DFT results

We ran DFT-LDA on tetragonal VCu₃Se₂Te₂ in I4̄m2 (remark: doubtful) and found that its me* is 1.36 m_e.
When monoclinic ZnAgPS₂O₂ in C2 is calculated with SG4, the V/N is 17.6 Å³/atom.
We ran rev-vdW-DF2 on hexagonal SnSTe in P6̄m2 and found that its density of states N(E) averaged over approximately EF ± 0.2 eV is 0.457 states/eV per atom.
When trigonal Ti₂WTa₃C₆ in P3̄m1 is calculated with HSE, the bulk elastic modulus is 332 GPa.
We ran r²SCAN on orthorhombic SiAs (silicon arsenide) in Pnnm (at 8 GPa) and found that its density of states N(E) averaged over approximately EF ± 0.2 eV is 0.158 states/eV per atom.
We ran HSE on monoclinic PbSn₃O₈ in Pm (+2% biaxial strain in the (001) plane) and found that its calculated smallest direct gap is 1.882 eV and its median ħω of optical transitions is 8.777 eV.
When orthorhombic Si₂CGe in Pmc2₁ (-1.5% biaxial strain in the (100) plane, other dimensions held) is calculated with AM05, the density of states N(E) averaged over approximately EF ± 0.2 eV is 0.071 states/eV per atom, the E(ε) − E(0) is 6.833 meV per atom and the ⟨σ∥⟩ (tension positive) is -5.134 GPa.
When rhombohedral RbICl₆ in R3̄m is calculated with DFT-LDA (remark: doubtful: it includes the strain energy of another functional's geometry), the heat of formation is -0.88 eV atom⁻¹.
We ran vdW-DF2 on Y3Ni4Zn2 in C2/m (on the lattice of Sc3Ni4Zn2) and found that its calculated energy band gap is 0.00 eV.
When monoclinic In₂Co₂Pd₃ in C2/m (-1.5% biaxial strain in the (100) plane) is calculated with r²SCAN, the density of states N(E) averaged over approximately EF ± 0.2 eV is 0.504 states/eV per atom, the DOS spin polarization near EF is -35.10 % and the largest local magnetic moment (spin contribution) is 1.891 μB.
When NbMoTe4 in P-3m1 is calculated with r2SCAN+rVV10, the density ρ is 7.289 g/cm^3, the ⟨dNN⟩ is 2.763 Å, the a-axis length is 3.617 Å, the lattice constant c is 28.12 Å and the Te-site bond length averaged over the 3 nearest neighbours is 2.763 Å.
When C6H4F4Br2Bi2 in P-1 is calculated with r2SCAN+D3(BJ), the V/N is 17.5 Å³/atom.
When orthorhombic AlInPAs in Pmm2 (-1.5% uniaxial strain along [001]) is calculated with GW (G0W0 from LDA), the calculated energy band gap is 1.56 eV.
When rhombohedral SnMg₄Se₅ in R3̄m (+1.12% shear strain between [0001] and [11-20]) is calculated with HSE, the calculated energy band gap is 1.37 eV.
We ran HSE on Ba3SrTa2O9 in P63/m (+1.6% biaxial strain in the (0001) plane) and found that its calculated smallest direct gap is 5.677 eV, its E(ε) − E(0) is 3.969 meV per atom and its ⟨σ∥⟩ (tension positive) is 2.663 GPa.
We ran WC on tetragonal ZnPt₅Fe₂ in I4/mmm (no spin) and found that its density of states N(E) averaged over approximately EF ± 0.4 eV is 1.411 states/eV per atom.